Relaxed structures from a DFT study of Mg on Si's site next to interstitial H in SiC (P63mc)

They can include metastable forms and reference structures, such as a clean host or a free molecule. Learned potentials proposed many of the starting structures, and made any amorphous part.

A periodic cell (C80HMgSi79, charge -1), relaxed in HSE06:
161
Lattice="-6.1558 10.6622 0 7.6948 -2.6655 -10.0772 -12.3116 -5.3311 0" pbc="T T T"
Si -1.542 -2.654 -10.076
H -10.258 2.956 -8.941
C -6.151 -5.331 -8.187
C -3.078 -5.329 -8.183
C -7.692 -2.664 -8.186
C -4.619 -2.668 -8.192
C -1.539 -2.66 -8.185
C 1.536 -2.666 -8.188
C 4.619 -2.661 -8.208
C -9.23 0.005 -8.186
C -6.157 0.001 -8.19
C -3.079 -0.002 -8.187
C 0.001 0.002 -8.189
C 3.079 -0.001 -8.19
C -7.691 2.664 -8.181
C -4.611 2.665 -8.187
C -1.538 2.662 -8.187
C 1.541 2.668 -8.189
C -6.156 5.33 -8.187
C -3.077 5.331 -8.198
C 0.005 5.331 -8.208
C -10.72 2.695 -7.996
Si -6.159 -3.555 -7.559
Si -3.078 -3.553 -7.562
Si -0.001 -3.556 -7.559
Si -7.696 -0.89 -7.558
Si -4.621 -0.892 -7.563
Si -1.536 -0.885 -7.554
Si 1.539 -0.887 -7.558
Si 4.623 -0.889 -7.566
Si -6.151 1.779 -7.558
Si -3.077 1.777 -7.557
Si 0.003 1.777 -7.556
Si 3.08 1.778 -7.562
Si -7.696 4.441 -7.553
Si -4.615 4.444 -7.561
Si -1.534 4.447 -7.571
Si 1.543 4.448 -7.565
Si -3.072 7.109 -7.571
Si 0 7.108 -7.589
Si -4.614 -6.17 -7.486
Si -9.187 1.754 -7.484
C -7.689 -6.22 -5.669
C -9.233 -3.554 -5.667
C -6.159 -3.554 -5.661
C -3.082 -3.554 -5.669
C -10.769 -0.883 -5.669
C -7.695 -0.891 -5.66
C -4.624 -0.892 -5.672
C -1.537 -0.886 -5.66
C 1.537 -0.887 -5.662
C -12.301 1.783 -5.681
C -6.15 1.777 -5.659
C -3.077 1.778 -5.667
C 0.002 1.775 -5.661
C -7.694 4.442 -5.654
C -4.614 4.444 -5.664
C -1.535 4.45 -5.679
C -6.155 7.107 -5.667
C -3.069 7.108 -5.679
C -9.21 1.766 -5.612
C -10.772 4.466 -5.615
Si -3.086 -0.004 -5.05
Si -1.536 2.675 -5.052
Si -4.608 7.993 -5.053
Si -6.162 -5.324 -5.021
Si -7.698 -2.667 -5.036
Si -4.62 -2.667 -5.04
Si -1.545 -2.668 -5.049
Si -9.23 -0.009 -5.02
Si -6.157 -0.002 -5.039
Si 0 0 -5.011
Si 3.083 -0.003 -5.046
Si -10.766 2.669 -5.032
Si -7.68 2.667 -5.018
Si -4.611 2.666 -5.036
Si 1.54 2.671 -5.045
Si -9.228 5.34 -5.021
Si -6.153 5.333 -5.035
Si -3.073 5.334 -5.045
Si 0.004 5.336 -5.048
Si -1.532 7.997 -5.048
C -9.222 -5.337 -3.169
C -10.772 -2.653 -3.168
C -4.623 -2.669 -3.152
C -12.312 0.003 -3.157
C -6.165 -0.002 -3.152
C -3.103 -0.009 -3.179
C -13.846 2.664 -3.157
C -1.542 2.686 -3.18
C -3.075 5.332 -3.157
C -7.713 7.981 -3.177
C -4.6 7.985 -3.18
C -7.7 -2.668 -3.145
C -9.236 -0.003 -3.139
C -0.007 -0.004 -3.109
C -10.774 2.663 -3.145
C -7.689 2.669 -3.136
C -4.615 2.666 -3.147
C -12.314 5.332 -3.139
C -9.233 5.328 -3.141
C -6.153 5.333 -3.146
Si -10.735 -4.421 -2.515
Si -7.696 -4.446 -2.507
Si -12.313 -1.779 -2.527
Si -9.238 -1.777 -2.506
Si -6.161 -1.779 -2.517
Si -3.08 -1.778 -2.529
Si -13.85 0.889 -2.522
Si -10.777 0.886 -2.516
Si -7.699 0.888 -2.512
Si -4.628 0.885 -2.516
Si -1.599 0.921 -2.536
Si -15.391 3.554 -2.527
Si -12.313 3.553 -2.516
Si -9.235 3.551 -2.513
Si -6.151 3.557 -2.51
Si -3.075 3.56 -2.514
Si -10.772 6.218 -2.514
Si -7.697 6.214 -2.511
Si -4.609 6.22 -2.514
Si -6.157 8.818 -2.535
C -10.612 -4.351 -0.683
C -1.761 1.009 -0.719
C -6.161 8.634 -0.718
C -12.314 -1.78 -0.632
C -6.16 -1.778 -0.624
C -9.223 -1.746 -0.614
C -13.849 0.89 -0.626
C -10.782 0.885 -0.622
C -7.709 0.897 -0.621
C -4.672 0.884 -0.625
C -9.245 3.538 -0.62
C -15.391 3.554 -0.631
C -12.312 3.552 -0.622
C -6.158 3.555 -0.619
C -3.089 3.583 -0.619
C -13.818 6.214 -0.615
C -10.765 6.215 -0.622
C -7.72 6.175 -0.621
C -4.595 6.197 -0.619
C -9.236 8.883 -0.637
Mg -0.075 -0.042 -0.455
Si -10.758 -2.669 -0.016
Si -7.698 -2.669 -0.002
Si -12.318 -0.009 -0.007
Si -6.18 0 -0.002
Si -3.107 0.02 -0.033
Si -13.858 2.668 -0.006
Si -10.78 2.656 0
Si -7.696 2.668 -0.001
Si -4.617 2.665 -0.007
Si -1.561 2.664 -0.02
Si -15.383 5.345 -0.015
Si -12.299 5.331 -0.001
Si -9.24 5.31 0
Si -6.153 5.333 -0.005
Si -3.078 5.331 -0.001
Si -10.769 7.998 -0.011
Si -7.69 7.962 -0.031
Si -4.627 7.979 -0.019

A periodic cell (C80HMgSi79, net moment 1 μB), relaxed in HSE06:
161
Lattice="-6.1558 10.6622 0 7.6948 -2.6655 -10.0772 -12.3116 -5.3311 0" pbc="T T T"
Si -7.681 -2.669 -10.074
Si -1.535 -2.649 -10.076
Si -9.185 -0.03 -10.07
Si -3.078 -0.006 -10.075
Si -4.591 2.666 -10.076
Si -1.544 2.651 -10.072
Si -0.043 5.302 -10.063
H -11.26 2.938 -8.961
C -6.153 -5.331 -8.184
C -3.079 -5.332 -8.186
C -7.694 -2.66 -8.188
C -4.619 -2.667 -8.191
C -1.539 -2.659 -8.185
C 1.533 -2.664 -8.188
C 4.613 -2.668 -8.186
C -9.234 0.005 -8.194
C -6.156 0.003 -8.191
C -3.077 -0.001 -8.186
C 0.002 0.002 -8.188
C 3.08 0 -8.188
C -7.691 2.672 -8.199
C -4.612 2.665 -8.186
C -1.538 2.662 -8.184
C 1.54 2.669 -8.188
C -6.156 5.332 -8.191
C -3.08 5.331 -8.191
C -0.006 5.336 -8.181
C -10.819 2.685 -8.006
Si -6.158 -3.553 -7.557
Si -3.078 -3.553 -7.563
Si -0.003 -3.555 -7.561
Si -7.691 -0.886 -7.555
Si -4.618 -0.891 -7.561
Si -1.536 -0.885 -7.554
Si 1.538 -0.886 -7.558
Si 4.62 -0.89 -7.558
Si -9.224 1.783 -7.575
Si -6.155 1.78 -7.56
Si -3.079 1.775 -7.554
Si 0.002 1.774 -7.554
Si 3.081 1.778 -7.56
Si -7.695 4.446 -7.559
Si -4.619 4.442 -7.559
Si -1.546 4.438 -7.555
Si 1.537 4.446 -7.56
Si -3.083 7.109 -7.564
Si -4.617 -6.172 -7.49
Si -0.047 7.091 -7.483
C -7.686 -6.224 -5.665
C -9.232 -3.552 -5.668
C -6.16 -3.551 -5.661
C -3.084 -3.554 -5.669
C -10.775 -0.88 -5.67
C -7.699 -0.884 -5.664
C -4.623 -0.89 -5.67
C -1.535 -0.885 -5.657
C 1.54 -0.887 -5.661
C -9.239 1.785 -5.674
C -6.158 1.779 -5.664
C -3.079 1.775 -5.663
C 0.002 1.775 -5.656
C -7.696 4.446 -5.662
C -4.617 4.442 -5.663
C -1.54 4.441 -5.665
C -6.157 7.107 -5.667
C -3.076 7.104 -5.67
C -12.33 1.765 -5.615
C -10.771 4.464 -5.619
Si -9.222 -5.333 -5.052
Si -1.547 -2.669 -5.059
Si -4.61 7.992 -5.06
Si -6.16 -5.323 -5.024
Si -10.769 -2.657 -5.05
Si -7.698 -2.662 -5.038
Si -4.621 -2.665 -5.041
Si -9.237 0.008 -5.042
Si -6.158 0.002 -5.04
Si -3.086 -0.003 -5.047
Si 0.004 0.001 -5.02
Si -10.778 2.67 -5.03
Si -7.697 2.669 -5.042
Si -4.617 2.665 -5.038
Si -1.54 2.666 -5.043
Si -9.228 5.339 -5.025
Si -6.155 5.331 -5.041
Si -3.077 5.329 -5.042
Si -0.005 5.322 -5.021
Si -1.548 7.997 -5.024
C -9.206 -5.339 -3.178
C -4.62 -2.668 -3.151
C -10.766 -2.645 -3.175
C -9.234 0.008 -3.155
C -6.161 0.001 -3.153
C -3.095 -0.009 -3.169
C -7.694 2.668 -3.152
C -1.538 2.674 -3.166
C -3.072 5.328 -3.154
C -7.714 7.981 -3.177
C -4.595 7.982 -3.178
C -7.696 -2.664 -3.148
C -12.31 -0.007 -3.14
C 0.009 0.001 -3.097
C -13.849 2.665 -3.141
C -10.771 2.664 -3.144
C -4.616 2.664 -3.148
C -12.306 5.332 -3.142
C -9.229 5.33 -3.142
C -6.153 5.331 -3.15
Si -6.155 8.821 -2.592
Si -10.695 -4.406 -2.537
Si -7.681 -4.441 -2.513
Si -12.309 -1.785 -2.518
Si -9.231 -1.766 -2.515
Si -6.158 -1.775 -2.519
Si -3.084 -1.777 -2.528
Si -13.848 0.886 -2.516
Si -10.773 0.887 -2.515
Si -7.697 0.892 -2.519
Si -4.625 0.886 -2.515
Si -1.592 0.91 -2.521
Si -15.383 3.558 -2.526
Si -12.308 3.555 -2.515
Si -9.233 3.552 -2.516
Si -6.154 3.553 -2.519
Si -3.075 3.554 -2.515
Si -10.768 6.219 -2.515
Si -7.695 6.211 -2.519
Si -4.608 6.211 -2.527
C -10.544 -4.328 -0.714
C -1.701 0.963 -0.685
C -6.155 8.565 -0.734
C -12.307 -1.786 -0.626
C -6.154 -1.773 -0.625
C -9.216 -1.739 -0.62
C -13.845 0.889 -0.623
C -10.775 0.888 -0.622
C -7.701 0.901 -0.625
C -4.654 0.885 -0.621
C -9.235 3.547 -0.622
C -15.379 3.561 -0.631
C -12.303 3.554 -0.621
C -6.155 3.557 -0.624
C -3.083 3.572 -0.621
C -13.793 6.219 -0.622
C -10.755 6.219 -0.622
C -7.703 6.192 -0.622
C -4.602 6.198 -0.631
C -9.239 8.886 -0.631
Mg 0.076 -0.04 -0.503
Si -10.747 -2.66 -0.011
Si -7.691 -2.663 -0.006
Si -12.309 -0.009 -0.004
Si -6.173 0.004 -0.001
Si -3.098 0.015 -0.012
Si -13.841 2.667 -0.003
Si -7.692 2.669 -0.001
Si -4.616 2.664 -0.003
Si -1.545 2.657 -0.009
Si -6.152 5.327 0.001
Si -15.345 5.357 -0.018
Si -10.776 7.997 -0.003

A periodic cell (C80HMgSi79, charge +1, net moment 2 μB), relaxed in HSE06:
161
Lattice="-6.1558 10.6622 0 7.6948 -2.6655 -10.0772 -12.3116 -5.3311 0" pbc="T T T"
Si -6.142 -5.292 -10.062
Si -3.076 -5.333 -10.076
Si -4.622 -2.65 -10.074
Si -1.571 -2.668 -10.075
Si -7.693 -2.649 -10.076
Si -0.015 0.008 -10.068
Si -10.738 2.658 -10.066
Si -7.683 2.66 -10.075
Si -4.625 2.654 -10.075
Si 1.536 2.686 -10.072
Si -3.105 5.301 -10.065
Si 0.022 5.317 -10.067
Si 1.455 -2.714 -10.047
Si 3.08 0.093 -10.045
C -6.152 -5.323 -8.182
C -3.079 -5.332 -8.188
C -7.696 -2.663 -8.189
C -4.618 -2.662 -8.187
C -1.545 -2.667 -8.187
C 1.534 -2.671 -8.182
C -9.234 0.002 -8.188
C -6.156 0 -8.188
C -3.077 0.001 -8.19
C 0 0.001 -8.186
C 3.081 0.007 -8.18
C -10.767 2.666 -8.183
C -7.693 2.664 -8.188
C -4.618 2.663 -8.188
C -1.538 2.667 -8.189
C 1.54 2.67 -8.186
C -6.16 5.328 -8.19
C -3.083 5.325 -8.186
C 0.003 5.331 -8.184
C 4.619 -2.666 -8.02
Si -4.613 -6.219 -7.553
Si -3.082 -3.556 -7.557
Si -0.012 -3.561 -7.554
Si -6.156 -3.545 -7.553
Si -7.696 -0.886 -7.56
Si -4.616 -0.886 -7.56
Si -1.542 -0.889 -7.56
Si 1.537 -0.888 -7.557
Si -9.227 1.776 -7.552
Si -6.157 1.776 -7.558
Si -3.077 1.776 -7.561
Si 0.001 1.78 -7.557
Si -7.697 4.439 -7.556
Si -4.623 4.438 -7.558
Si -1.537 4.442 -7.557
Si 1.542 4.444 -7.552
Si 4.624 -0.866 -7.541
Si 3.078 1.79 -7.548
Si -3.093 7.092 -7.543
Si 0.017 7.101 -7.543
C -9.235 -3.553 -5.659
C -6.158 -3.553 -5.663
C -3.079 -3.555 -5.664
C -10.773 -0.89 -5.661
C -7.7 -0.891 -5.668
C -4.615 -0.888 -5.663
C -1.535 -0.89 -5.666
C 1.544 -0.891 -5.668
C -9.23 1.777 -5.659
C -6.155 1.776 -5.665
C -3.075 1.776 -5.665
C 0.002 1.777 -5.665
C -10.771 4.442 -5.66
C -7.694 4.441 -5.661
C -4.617 4.446 -5.669
C -1.538 4.446 -5.665
C -6.155 7.107 -5.666
C -7.692 -6.212 -5.647
C -12.301 1.773 -5.646
C -3.082 7.104 -5.648
Si -1.536 -2.669 -5.05
Si -6.164 -0.005 -5.057
Si -3.071 -0.002 -5.053
Si 0.006 -0.002 -5.051
Si -4.616 2.672 -5.057
Si -1.537 2.669 -5.05
Si -9.234 -5.328 -5.035
Si -6.15 -5.327 -5.035
Si -7.696 -2.665 -5.039
Si -4.619 -2.667 -5.049
Si -12.309 -0.003 -5.035
Si -9.236 -0.001 -5.041
Si -13.847 2.665 -5.041
Si -10.766 2.666 -5.033
Si -7.692 2.665 -5.038
Si 1.538 2.666 -5.038
Si -9.232 5.33 -5.039
Si -6.156 5.331 -5.043
Si -3.079 5.327 -5.037
Si -4.619 7.997 -5.037
C -4.624 -2.672 -3.161
C -9.241 -0.004 -3.152
C -6.162 -0.009 -3.17
C 0.015 -0.007 -3.165
C -13.849 2.665 -3.151
C -4.611 2.674 -3.171
C -1.536 2.675 -3.162
C -6.152 5.336 -3.155
C -7.682 7.991 -3.165
C -4.614 7.997 -3.15
C -9.23 -5.332 -3.15
C -10.774 -2.667 -3.149
C -7.697 -2.667 -3.15
C -12.313 0 -3.148
C -3.061 -0.008 -3.137
C -10.769 2.667 -3.146
C -7.691 2.664 -3.144
C -12.31 5.33 -3.148
C -9.231 5.331 -3.149
C -3.077 5.331 -3.149
Si -3.071 -1.81 -2.551
Si -4.614 0.886 -2.619
Si -1.504 0.9 -2.551
Si -10.765 -4.443 -2.52
Si -7.693 -4.445 -2.52
Si -12.307 -1.773 -2.521
Si -9.237 -1.78 -2.519
Si -6.159 -1.783 -2.528
Si -13.85 0.891 -2.52
Si -10.777 0.89 -2.519
Si -7.711 0.881 -2.528
Si -15.386 3.554 -2.52
Si -12.311 3.553 -2.52
Si -9.232 3.555 -2.517
Si -6.155 3.57 -2.528
Si -3.074 3.557 -2.527
Si -10.772 6.214 -2.521
Si -7.692 6.219 -2.522
Si -4.614 6.223 -2.52
Si -6.15 8.884 -2.525
H -5.773 1.556 -1.153
C -4.897 1.049 -0.751
C -1.352 0.996 -0.691
C -9.237 8.678 -0.691
C -10.748 -4.443 -0.625
C -12.298 -1.758 -0.625
C -9.238 -1.778 -0.624
C -6.164 -1.791 -0.627
C -13.853 0.893 -0.625
C -10.786 0.894 -0.626
C -7.738 0.88 -0.617
C -15.387 3.554 -0.625
C -12.315 3.551 -0.625
C -9.237 3.556 -0.623
C -6.167 3.59 -0.617
C -3.069 3.566 -0.626
C -13.848 6.215 -0.625
C -10.781 6.199 -0.626
C -7.691 6.214 -0.627
C -4.617 6.225 -0.625
C -6.153 8.886 -0.628
Mg -3.17 0.058 -0.098
Si -7.709 -2.678 0
Si -16.923 2.668 0
Si -13.852 2.666 0
Si -10.777 2.668 -0.001
Si -9.233 5.331 0.001

A periodic cell (C80HMgSi79, charge +1, net moment 2 μB), relaxed in HSE06:
161
Lattice="-6.1558 10.6622 0 7.6948 -2.6655 -10.0772 -12.3116 -5.3311 0" pbc="T T T"
Si -6.158 -5.31 -10.068
Si -3.064 -5.282 -10.062
Si -7.682 -2.666 -10.071
Si 1.525 -2.668 -10.075
Si 4.59 -2.675 -10.073
Si -1.537 -2.644 -10.072
Si -9.2 -0.035 -10.068
Si -3.079 -0.004 -10.073
Si -1.548 2.648 -10.071
Si -7.641 2.655 -10.065
Si -4.598 2.659 -10.072
Si 1.539 2.658 -10.076
Si -0.035 5.296 -10.065
H -11.141 2.875 -8.998
C -6.153 -5.33 -8.181
C -3.082 -5.33 -8.18
C -7.694 -2.663 -8.187
C -4.62 -2.666 -8.19
C -1.54 -2.661 -8.184
C 1.535 -2.666 -8.187
C 4.617 -2.669 -8.185
C -9.235 0.001 -8.191
C -6.158 0.001 -8.19
C -3.079 -0.001 -8.184
C 0.001 0.001 -8.188
C 3.079 -0.002 -8.188
C -7.694 2.668 -8.188
C -4.617 2.665 -8.187
C -1.541 2.661 -8.184
C 1.538 2.667 -8.188
C -6.158 5.331 -8.19
C -3.08 5.329 -8.191
C -0.004 5.335 -8.183
C -10.803 2.684 -7.998
Si -0.003 -3.555 -7.56
Si -6.158 -3.549 -7.552
Si -3.08 -3.547 -7.556
Si -7.692 -0.889 -7.553
Si -4.619 -0.889 -7.559
Si -1.537 -0.884 -7.555
Si 1.537 -0.888 -7.56
Si 4.618 -0.89 -7.557
Si -9.221 1.771 -7.555
Si -6.152 1.775 -7.553
Si -3.08 1.775 -7.555
Si 0 1.773 -7.557
Si 3.079 1.777 -7.562
Si -7.694 4.447 -7.553
Si -4.619 4.442 -7.557
Si -1.545 4.438 -7.557
Si 1.535 4.444 -7.56
Si -3.083 7.105 -7.561
Si -4.62 -6.175 -7.486
Si -0.04 7.088 -7.488
C -7.686 -6.225 -5.665
C -9.233 -3.553 -5.669
C -6.161 -3.552 -5.66
C -3.085 -3.555 -5.667
C -10.775 -0.879 -5.67
C -7.699 -0.885 -5.662
C -4.624 -0.891 -5.669
C -1.536 -0.886 -5.655
C 1.539 -0.889 -5.66
C -9.237 1.782 -5.664
C -6.158 1.778 -5.661
C -3.081 1.776 -5.664
C 0.001 1.774 -5.657
C -7.698 4.445 -5.66
C -4.618 4.442 -5.663
C -1.54 4.443 -5.668
C -6.158 7.106 -5.667
C -3.075 7.104 -5.67
C -12.328 1.768 -5.62
C -10.773 4.462 -5.619
Si -1.548 -2.672 -5.059
Si -3.088 -0.004 -5.054
Si 3.089 -0.003 -5.061
Si -1.542 2.67 -5.054
Si 1.541 2.678 -5.061
Si -4.611 7.989 -5.062
Si -6.16 -5.323 -5.024
Si -7.698 -2.662 -5.04
Si -4.622 -2.665 -5.04
Si -9.236 0.006 -5.04
Si -6.159 0.001 -5.04
Si 0.003 -0.001 -5.032
Si -10.777 2.669 -5.026
Si -7.696 2.668 -5.036
Si -4.618 2.665 -5.039
Si -9.23 5.338 -5.023
Si -6.156 5.33 -5.04
Si -3.078 5.329 -5.043
Si -0.005 5.324 -5.025
Si -1.547 7.996 -5.026
C -9.206 -5.34 -3.178
C -4.621 -2.668 -3.151
C -10.768 -2.636 -3.179
C -9.234 0.009 -3.152
C -6.162 -0.001 -3.152
C -3.097 -0.011 -3.172
C -1.539 2.682 -3.172
C -3.073 5.328 -3.155
C -7.717 7.978 -3.178
C -4.595 7.979 -3.179
C -7.697 -2.663 -3.149
C -12.312 -0.003 -3.142
C 0.008 -0.004 -3.086
C -13.851 2.666 -3.142
C -10.773 2.665 -3.142
C -7.695 2.668 -3.149
C -4.617 2.664 -3.148
C -12.309 5.332 -3.142
C -9.233 5.328 -3.141
C -6.155 5.33 -3.149
Si -10.696 -4.396 -2.589
Si -1.602 0.921 -2.558
Si -6.158 8.796 -2.586
Si -7.681 -4.439 -2.521
Si -12.312 -1.774 -2.524
Si -9.226 -1.761 -2.522
Si -6.157 -1.776 -2.52
Si -3.085 -1.782 -2.529
Si -13.85 0.887 -2.518
Si -10.773 0.89 -2.515
Si -7.696 0.893 -2.52
Si -4.628 0.887 -2.52
Si -15.385 3.552 -2.528
Si -12.31 3.554 -2.514
Si -9.234 3.551 -2.514
Si -6.156 3.552 -2.518
Si -3.08 3.557 -2.521
Si -10.77 6.218 -2.516
Si -7.698 6.206 -2.517
Si -4.61 6.206 -2.526
C -10.507 -4.288 -0.729
C -1.726 0.994 -0.704
C -6.157 8.586 -0.728
C -12.31 -1.776 -0.628
C -6.156 -1.776 -0.625
C -9.216 -1.746 -0.625
Mg 0.07 -0.037 -0.616
C -13.848 0.89 -0.624
C -10.775 0.889 -0.622
C -7.697 0.896 -0.625
C -4.642 0.885 -0.624
C -9.237 3.545 -0.621
C -15.387 3.555 -0.63
C -12.309 3.553 -0.621
C -6.155 3.552 -0.624
C -3.085 3.567 -0.625
C -13.816 6.224 -0.627
C -10.766 6.217 -0.622
C -7.708 6.189 -0.622
C -4.604 6.193 -0.63
C -9.237 8.88 -0.632
Si -7.69 -2.661 0.001
Si -12.311 0.005 0
Si -13.842 2.663 0
Si -7.694 2.667 0.001
Si -4.618 2.663 0
Si -10.779 7.992 -0.001

A periodic cell (C80HMgSi79, charge -1), relaxed in HSE06:
161
Lattice="-6.1558 10.6622 0 7.6948 -2.6655 -10.0772 -12.3116 -5.3311 0" pbc="T T T"
H -11.283 2.956 -8.943
C -6.153 -5.329 -8.185
C -3.079 -5.329 -8.187
C -7.694 -2.662 -8.189
C -4.619 -2.667 -8.192
C -1.539 -2.659 -8.187
C 1.533 -2.666 -8.19
C 4.615 -2.67 -8.189
C -9.238 0.001 -8.205
C -6.158 0.002 -8.194
C -3.079 -0.003 -8.187
C 0.001 0.001 -8.19
C 3.08 -0.002 -8.19
C -7.695 2.671 -8.202
C -4.614 2.664 -8.188
C -1.541 2.658 -8.186
C 1.54 2.666 -8.191
C -6.156 5.331 -8.192
C -3.079 5.329 -8.193
C -0.004 5.332 -8.19
C -10.823 2.695 -7.998
Si -6.16 -3.553 -7.559
Si -3.078 -3.553 -7.564
Si -0.002 -3.555 -7.561
Si -7.7 -0.884 -7.565
Si -4.621 -0.89 -7.563
Si -1.536 -0.885 -7.553
Si 1.539 -0.888 -7.559
Si 4.622 -0.893 -7.56
Si -9.232 1.777 -7.586
Si -6.159 1.779 -7.565
Si -3.079 1.774 -7.555
Si 0.002 1.775 -7.556
Si 3.08 1.778 -7.563
Si -7.698 4.445 -7.562
Si -4.618 4.442 -7.561
Si -1.539 4.438 -7.564
Si 1.536 4.448 -7.567
Si -3.08 7.108 -7.566
Si -4.618 -6.169 -7.488
Si -0.045 7.083 -7.489
C -7.686 -6.225 -5.666
C -9.233 -3.554 -5.67
C -6.161 -3.551 -5.661
C -3.083 -3.553 -5.67
C -10.775 -0.881 -5.673
C -7.7 -0.884 -5.668
C -4.623 -0.89 -5.67
C -1.535 -0.886 -5.658
C 1.54 -0.889 -5.663
C -9.241 1.785 -5.679
C -6.159 1.779 -5.666
C -3.08 1.774 -5.664
C 0.002 1.773 -5.661
C -7.696 4.446 -5.663
C -4.618 4.441 -5.665
C -1.54 4.44 -5.67
C -6.158 7.106 -5.668
C -3.077 7.103 -5.673
C -12.332 1.764 -5.617
C -10.771 4.467 -5.616
Si 3.087 -0.004 -5.051
Si 1.54 2.674 -5.051
Si -4.612 7.991 -5.051
Si -6.161 -5.322 -5.023
Si -7.699 -2.662 -5.04
Si -4.62 -2.665 -5.04
Si -1.545 -2.668 -5.049
Si -9.239 0.007 -5.046
Si -6.16 0.001 -5.042
Si -3.083 -0.004 -5.044
Si 0.005 -0.001 -5.01
Si -10.779 2.669 -5.034
Si -7.699 2.668 -5.045
Si -4.617 2.664 -5.038
Si -1.539 2.665 -5.044
Si -9.227 5.341 -5.022
Si -6.155 5.332 -5.038
Si -3.076 5.328 -5.042
Si -0.005 5.32 -5.024
Si -1.549 7.995 -5.025
C -9.21 -5.338 -3.178
C -4.619 -2.668 -3.152
C -10.767 -2.644 -3.178
C -9.233 0.008 -3.157
C -6.16 0 -3.154
C -3.09 -0.009 -3.168
C -7.695 2.667 -3.154
C -1.537 2.673 -3.169
C -3.073 5.326 -3.156
C -7.71 7.981 -3.176
C -4.598 7.982 -3.179
C -7.697 -2.664 -3.15
C -12.311 -0.006 -3.142
C 0.01 -0.005 -3.108
C -13.851 2.665 -3.143
C -10.772 2.664 -3.147
C -4.615 2.663 -3.149
C -12.308 5.332 -3.142
C -9.228 5.329 -3.141
C -6.153 5.331 -3.149
Si -10.71 -4.409 -2.534
Si -7.687 -4.443 -2.512
Si -12.309 -1.785 -2.52
Si -9.233 -1.767 -2.515
Si -6.157 -1.777 -2.519
Si -3.075 -1.779 -2.524
Si -13.85 0.885 -2.517
Si -10.774 0.886 -2.517
Si -7.696 0.892 -2.521
Si -4.62 0.883 -2.515
Si -1.576 0.906 -2.515
Si -15.391 3.556 -2.524
Si -12.312 3.554 -2.515
Si -9.234 3.551 -2.516
Si -6.153 3.554 -2.518
Si -3.072 3.553 -2.514
Si -10.767 6.218 -2.514
Si -7.694 6.216 -2.508
Si -4.607 6.214 -2.517
Si -6.154 8.816 -2.534
C -10.546 -4.315 -0.717
C -1.693 0.971 -0.684
C -6.155 8.631 -0.717
C -12.307 -1.783 -0.627
C -6.152 -1.776 -0.626
C -9.213 -1.733 -0.62
C -13.846 0.887 -0.624
C -10.776 0.886 -0.623
C -7.698 0.901 -0.626
C -4.65 0.881 -0.621
C -9.24 3.539 -0.623
C -15.389 3.556 -0.632
C -12.307 3.552 -0.622
C -6.154 3.552 -0.625
C -3.079 3.57 -0.62
C -13.796 6.217 -0.622
C -10.755 6.215 -0.622
C -7.714 6.18 -0.616
C -4.589 6.185 -0.625
C -9.231 8.88 -0.631
Mg 0.082 -0.045 -0.456
Si -10.744 -2.66 -0.018
Si -7.691 -2.664 -0.008
Si -12.312 -0.01 -0.007
Si -9.227 0.018 -0.001
Si -6.169 0.001 -0.004
Si -3.083 0.01 -0.02
Si -13.855 2.668 -0.009
Si -10.776 2.657 0
Si -7.691 2.668 -0.003
Si -4.612 2.661 -0.007
Si -1.549 2.654 -0.017
Si -12.288 5.331 -0.001
Si -9.233 5.311 0.001
Si -6.15 5.33 -0.007
Si -3.072 5.322 -0.003
Si -15.359 5.355 -0.027
Si -10.765 7.997 -0.008
Si -7.686 7.971 -0.019
Si -4.623 7.965 -0.03
